formula  space group  case  theory  result
LiMg2Pt2Sb2  P-4m2  -  DFT-r2SCAN  resistivity at 300 K of a square wire 8 nm wide in r2SCAN 39.3 μΩ cm
KN2Ta  #33  temperature: 300, bands: hse06, carriers: holes, doping: 19  AMSET (r2SCAN's bands fitted to HSE06's, with spin-orbit coupling)  mobility of holes at 300 K by AMSET 29 cm²/(V s); mobility of holes at 300 K by AMSET along the second-best axis 23 cm²/(V s); share of polar phonons in the pure crystal's scattering of holes at 300 K 93 %; rate at which polar phonons scatter holes in the pure crystal at 300 K 53.6 per ps; mobility with 10¹⁹ holes per cm³ at 300 K by AMSET 23 cm²/(V s); conductivity with 10¹⁹ holes per cm³ at 300 K by AMSET 37 S/cm
CaSb2O6  P321  -  DFT-r2SCAN  hole mass in the heaviest direction 27.66 mₑ; holes' distance to the next band at their edge 0.10 eV; electrons' least distance to the next band, among the states near their edge 2.16 eV; holes' least distance to the next band, among the states near their edge 0.00 eV; distance from the electrons' edge to the other spin's 0.00 eV; distance from the holes' edge to the other spin's 0.00 eV
Mg2RaS4Sr  #8  -  r2SCAN+rVV10  energy above competing phases 59 meV/atom
AlBiO3  #162  -  a learned potential, on a structure that the potential relaxed and DFT didn't  volume by a learned potential, on a structure that it relaxed and DFT didn't 18.26 Å³ per atom; formation energy by a learned potential, on a structure that it relaxed and DFT didn't -2.279 eV per atom; energy above rivals by a learned potential, on a structure that it relaxed and DFT didn't 72 meV per atom
AsBrZr  #59  -  DFT-HSE06  computed least direct gap 0.98 eV
gamma-TeO2  P212121  -  r2SCAN, static, by perturbation theory  powder-averaged static d 0.57 pm/V; largest static d for like polarisations 0.78 pm/V
AuBiCa  #194  -  DFT-r2SCAN  net moment 0.00 μB/atom